{"formula": "AlGaSTeSe", "sg": "P1, No. 1", "case": "P1 order with 43% unlike pairs", "xc": "r²SCAN+D3(BJ)", "remark": "doubtful: it includes the strain energy of another functional's geometry", "energy relative to the P1 order with 71% unlike pairs [meV/atom]": 5.389}